Simulation summary

DD-PBE0 on HSE06 geometries gives a silver dopant on a silicon site (AgSi) in 4H-SiC (4H polytype, charge 0, spin 3/2, on the hexagonal site of Si, about C3v symmetry, nucleus: Si with 4 C at 1.88 to 1.89 Å, 6.18 Å from the atom with the most spin, mean of 3 alike) (remark: the isotropic part lacks core polarization) a ²⁹Si Fermi contact term of -0.83 MHz and an axial spin-dipolar term b of the ²⁹Si A-tensor (A∥ = a_iso + 2b) of -0.31 MHz.